First-principles data

## cubic Sc2O3, (v(Sc) + H(i)) complex, charge -2, on the Sc site with 6 O at 2.08 to 2.16 Å, atom: Sc with 6 O at 1.99 to 2.22 Å, 3.2 Å from the defect
r2SCAN ΔSCF results
remark: such values missed their lab check, which had only other elements
core-level Sc 2p binding-energy shift (relative to the same site in the perfect crystal): -0.85 eV
core-level Sc 2p binding-energy shift (relative to the mean over Sc's sites in the perfect crystal): -0.77 eV
initial-state part of the Sc 2p shift (relative to the same site in the perfect crystal): -0.85 eV
final-state (screening) part of the Sc 2p shift (relative to the same site in the perfect crystal): 0.00 eV

## tetragonal (P42/nmc) ZrO2 with La on 6.25% of the cation sites and compensating vacancies on 1.56% of the O sites, clamped to the polar phase's (001) plane at 0% biaxial strain, in its own lowest orientation, one quasi-random Zr30La2O63 cell
PBEsol results
remark: the same calculation in r2SCAN+rVV10 missed its lab check; functionals disagree widely
mean static permittivity (at fixed strain): 60.5
static permittivity normal to the film (at fixed strain, with its fourfold axis in the film's plane): 75.0
lowest principal static permittivity (at fixed strain): 21.6
middle principal static permittivity (at fixed strain): 65.5
highest principal static permittivity (at fixed strain): 94.4

## oxidative addition reaction RhCl3 + SiH4 → RhH(SiH3)Cl3 in the gas phase
CCSD(T)//ωB97X-D3(BJ) results
remark: the same calculation in ωB97M-V missed its lab check on activation energies; a ground state's spin is unsure; its basis overbinds saddles with such heavy atoms, so the barrier is probably too low
transition-state enthalpy at 298 K (relative to the separated reactants, singlet path, step 1 of 2): -54.6 kJ/mol

## bare Si(100), with buckled dimers (p(2×2)), C atom (in C3H9Si; bonded to 3 H and Si; one of 3 alike) of the adsorbed product of the step SiMe3(NMe2) → SiMe3* + NMe2*, coverage 0.85 per nm²
r2SCAN+rVV10 results
remark: the product may have lower forms
bond length C-H: 1.09 Å
bond length C-Si: 1.88 Å
height above the adsorbate-free surface's top heavy atom: 2.7 Å

## monoclinic ZrO2 (space group P21/c), vacancy of Zr, charge -4, atom: O with 2 Zr at 1.93 to 2.02 Å, 2.2 Å from the defect
HSE06 ΔSCF on r2SCAN geometries results
remark: such values missed their lab check
core-level O 1s binding-energy shift (relative to the same site in the perfect crystal): -1.56 eV
core-level O 1s binding-energy shift (relative to the mean over O's sites in the perfect crystal): -1.81 eV

## elementary step Al(CH3)3* → Al(CH3)2* + CH3* over the Al termination of θ-CuAl2(001) in the presence of 6.8 preadsorbed CH3 species per nm², surface cell area 1.46 nm²
optB88-vdW//rev-vdW-DF2 results
remark: this method puts whole depositions too far uphill; the surface itself rearranges; the layer rearranges into a higher form than its reference, and a lower one may exist
reaction energy (each species adsorbed separately): 0.73 eV

## amorphous SiO2 surface bearing 4.1 OH groups per nm², reaction OH* + HexSH → C6H13S* + H2O (HexSH = hexanethiol), 10 Pa gas pressure, 1.45 nm² cell
transition-state theory on ωB97M-V//r2SCAN+rVV10 results
remark: not checked against measurements; one patch of a glass that a learned potential made; the slab has a lower form
Arrhenius activation energy of desorption of the gaseous product (250 °C): 0.25 eV
log10 of the rate constant of desorption of the gaseous product in s⁻¹ (250 °C): 11.9

## Ge in place of one Si atom 4.4 Å below the Si-terminated tetragonal MoSi2(112) surface
BEEF-vdW on rescaled rev-vdW-DF2 geometries results
remark: the same calculation in rev-vdW-DF2 missed its lab check on pure metals
substitution energy (Ge taken from solid Ge, Si returned to solid Si): 0.69 eV

## EtNH2 adsorbed on amorphous Al2O3 with 7.2 OH per nm², adsorbed as the whole molecule, 0.90 per square nanometre
r2SCAN+rVV10 results
remark: one small patch, and a learned potential made the glass; the surface is metastable, as it has a lower form
net Bader charge on the adsorbate: 0.03 e
vacuum level shift on adsorption: -0.79 eV

## TiN(100) clean surface, reaction ZrCl4 → ZrCl3* + Cl* (dissociative adsorption), 1.16 nm² surface cell
r2SCAN+rVV10 results
remark: not checked against measurements
adsorption energy before reaction (negative if bound): -3.87 eV
reaction energy (from the separated reactants to the product): -2.44 eV

## a-In–Ga–Zn–O with cation ratio In:Ga:Zn = 1:3:6, O atom (bonded to 2 Ga and 1 Zn; 3.03 Å from the defect) at interstitial H (charge -1; as H on metal; nearest metals Zn at 1.7 Å, In at 1.9 Å, Zn at 2.8 Å, Zn at 2.9 Å and Zn at 3.2 Å)
r²SCAN results
remark: not checked against measurements; a learned potential made the glass; usually not the lowest form at this charge; without the cell's charged background, about 0.2 eV higher per unit of positive charge; with the core hole its sign may differ
initial-state O 1s binding-energy shift (relative to its element's mean in the defect-free film): 0.26 eV
initial-state O 1s binding-energy shift (relative to the same atom without the defect): -0.07 eV

## gaseous Ge(hfac), name: (hexafluoroacetylacetonato)germanium
ωB97M-V//ωB97X-D3(BJ) results
remark: not checked against measurements; a ground state's spin is unsure
adiabatic electron affinity: 1.55 eV